Calculated properties

PET-MAD-S 1.6 (machine-learned potential) gives CdZnS2 in P3m1 an average volume per atom of 22.4 Å3/atom.
B3LYP predicts that SnSiO4 in F-43m has a calculated electronic band gap of 4.86 eV.
vdW-DF-C09 gives w-boron nitride in P63mc a bulk modulus B of 381 GPa. In experiments on it, the bulk modulus is 400 GPa (wurtzite, 300 K).
rev-vdW-DF2 predicts that Lu2AgTl in Fm-3m has a D(E) averaged from about 0.2 eV below to about 0.2 eV above EF of 0.723 states/eV per atom and an average Fermi velocity of 2.776 10⁵ m/s.